First-principles data

V3MoO6 [R3] | LDA | magnetic moment 0.3 μB/atom